Computed values

| compound | space group | theory | permittivity at 633 nm (ε1) | permittivity at 633 nm (ε2) |
|---|---|---|---|---|
| Ca5GaBi6 | C2/m | r2SCAN+rVV10 | -3.2 | 13 |
| Y5Co2B6 | R-3m | r²SCAN | 14 | 18 |